{"formula": "amorphous oxide with a metal composition of In:Ga:Zn = 2:1:3", "case": "In atom (bonded to 5 O; 3.05 Å from the defect) at an O vacancy (charge +2; the missing O was bonded to 2 In and 1 Zn; nearest metals Zn at 2.3 Å, In at 2.3 Å, In at 2.8 Å, In at 3.1 Å and In at 3.2 Å)", "xc": "DFT (r2SCAN)", "remark": "such values missed their lab check, which had only other elements; a learned potential made the glass", "quadrupole coupling C_Q of ¹¹⁵In [MHz]": 277, "field-gradient asymmetry η": 0.40}
{"formula": "amorphous oxide with a metal composition of In:Ga:Zn = 3:2:1", "case": "In atom (bonded to 6 O; 3.66 Å from the defect) at an O vacancy holding one H (charge -1; as H on metal; the missing O was bonded to 1 In, 2 Ga and 1 Zn; nearest metals Ga at 1.8 Å, In at 1.9 Å, Ga at 2.3 Å, Zn at 2.3 Å and Ga at 3.5 Å)", "xc": "HSE06 on r²SCAN geometries", "remark": "such values missed their lab check, which had only other elements; a learned potential made the glass; metals trap two of the electrons, and in HSE06 such forms are almost never as stable as charge +1", "quadrupole coupling C_Q of ¹¹⁵In [MHz]": -124}
{"formula": "amorphous oxide with a metal composition of In:Ga:Zn = 10:1:1", "case": "In atom (bonded to 6 O; to 5 O without the defect; 2.84 Å from the defect) at an O vacancy holding two H (charge +2; as one H on metal and a hydroxyl; the missing O was bonded to 2 In and 1 Ga; nearest metals Ga at 1.8 Å, In at 2.0 Å, In at 2.3 Å, In at 3.2 Å and In at 3.5 Å)", "xc": "HSE06 on r²SCAN geometries", "remark": "such values missed their lab check, which had only other elements; a learned potential made the glass", "quadrupole coupling C_Q of ¹¹⁵In [MHz]": -210}
{"formula": "amorphous In-Ga oxide (In:Ga = 1:1)", "case": "In atom (bonded to 5 O; to 6 O without the defect; 2.69 Å from the defect) at an O vacancy holding one H (charge +1; as H on metal; the missing O was bonded to 3 In and 1 Ga; nearest metals Ga at 1.9 Å, In at 2.3 Å, In at 2.6 Å, In at 2.7 Å and Ga at 3.6 Å)", "xc": "HSE06 on r²SCAN geometries", "remark": "such values missed their lab check, which had only other elements; a learned potential made the glass", "quadrupole coupling C_Q of ¹¹⁵In [MHz]": -466}
{"formula": "amorphous oxide with a metal composition of In:Ga:Zn = 5:1:3", "case": "In atom (bonded to 5 O and 1 H; to 6 O without the defect; 1.89 Å from the defect) at interstitial H (charge -1; as H on metal; nearest metals Zn at 1.7 Å, In at 1.9 Å, Zn at 2.6 Å, In at 3.2 Å and In at 3.3 Å)", "xc": "DFT (r2SCAN)", "remark": "such values missed their lab check, which had only other elements; a learned potential made the glass; usually not the lowest form at this charge; includes a lasting rearrangement of the glass", "quadrupole coupling C_Q of ¹¹⁵In [MHz]": 179, "field-gradient asymmetry η": 0.67}
{"formula": "a-InZnO (In:Zn = 1:2)", "case": "In atom (bonded to 6 O at 2.06 to 2.22 Å), undefected host, quenched structure no. 5", "xc": "DFT (r2SCAN)", "remark": "such values missed their lab check, which had only other elements; a learned potential made the glass", "quadrupole coupling C_Q of ¹¹⁵In [MHz]": -158, "field-gradient asymmetry η": 0.36}
{"formula": "amorphous In-Ga-Zn oxide (In:Ga:Zn = 2:3:1)", "case": "In atom (neighbours O at 2.06, 2.07, 2.09 and 2.09 Å; H at 1.86 Å; nearest metal Ga at 3.21 Å; 1.86 Å from the defect) at interstitial H (charge -1; as H on metal; nearest metals In at 1.9 Å, In at 2.0 Å, Ga at 2.7 Å, In at 3.1 Å and Zn at 3.2 Å)", "xc": "HSE06 on r²SCAN geometries", "remark": "such values missed their lab check, which had only other elements; a learned potential made the glass; usually not the lowest form at this charge; includes a lasting rearrangement of the glass", "quadrupole coupling C_Q of ¹¹⁵In [MHz]": 259, "field-gradient asymmetry η": 0.55}
{"formula": "amorphous In-Zn oxide (In:Zn = 5:1)", "case": "In atom (bonded to 5 O; to 6 O without the defect; 3.75 Å from the defect) at interstitial H (charge -1; as a hydroxyl; nearest metals In at 2.7 Å, In at 2.7 Å, In at 2.9 Å, In at 3.3 Å and In at 3.3 Å)", "xc": "LAK on r²SCAN geometries", "remark": "such values missed their lab check, which had only other elements; a learned potential made the glass; metals trap two of the electrons, and in HSE06 such forms are almost never as stable as charge +1; includes a lasting rearrangement of the glass; the sign means little, as η is near 1", "quadrupole coupling C_Q of ¹¹⁵In [MHz]": -289}
{"formula": "a-InZnO (In:Zn = 1:5)", "case": "In atom (bonded to 4 O; to 5 O without the defect; 2.63 Å from the defect) at an O vacancy (charge 0; the missing O was bonded to 1 In and 3 Zn; nearest metals Zn at 1.3 Å, Zn at 1.5 Å, Zn at 2.1 Å, In at 2.6 Å and In at 3.4 Å)", "xc": "LAK on r²SCAN geometries", "remark": "such values missed their lab check, which had only other elements; a learned potential made the glass; includes a lasting rearrangement of the glass; the sign means little, as η is near 1", "quadrupole coupling C_Q of ¹¹⁵In [MHz]": -248}
{"formula": "amorphous oxide with a metal composition of In:Ga:Zn = 3:1:2", "case": "In atom (with a share of the trapped electrons; neighbours O at 2.14, 2.14, 2.23, 2.56 and 2.62 Å; nearest metal In at 3.05 Å; 1.74 Å from the defect) at an O vacancy with one H 2.0 Å away (charge -1; as H on metal; the missing O was bonded to 3 In; the metals nearest to the vacant site are In at 1.7 Å, In at 1.7 Å, In at 2.2 Å, Ga at 3.6 Å and Ga at 3.6 Å)", "xc": "DFT (r2SCAN)", "remark": "such values missed their lab check, which had only other elements; a learned potential made the glass; metals trap two of the electrons, and in HSE06 such forms are almost never as stable as charge +1; the sign means little, as η is near 1", "quadrupole coupling C_Q of ¹¹⁵In [MHz]": -202, "field-gradient asymmetry η": 0.97}
{"formula": "amorphous In-Zn oxide (In:Zn = 2:1)", "case": "In atom (bonded to 5 O; 2.66 Å from the defect) at interstitial H (charge +1; as a hydroxyl; nearest metals Zn at 2.5 Å, In at 2.6 Å, In at 2.7 Å, In at 3.1 Å and Zn at 3.1 Å)", "xc": "DFT (r2SCAN)", "remark": "such values missed their lab check, which had only other elements; a learned potential made the glass; includes a lasting rearrangement of the glass", "quadrupole coupling C_Q of ¹¹⁵In [MHz]": 212, "field-gradient asymmetry η": 0.60}
{"formula": "amorphous oxide with a metal composition of In:Ga:Zn = 4:1:1", "case": "In atom (bonded to 4 O; 2.56 Å from the defect) at interstitial H (charge +1; as a hydroxyl; nearest metals Zn at 2.4 Å, Ga at 2.5 Å, In at 2.6 Å, In at 2.8 Å and In at 2.9 Å)", "xc": "HSE06 on r²SCAN geometries", "remark": "such values missed their lab check, which had only other elements; a learned potential made the glass", "quadrupole coupling C_Q of ¹¹⁵In [MHz]": -284}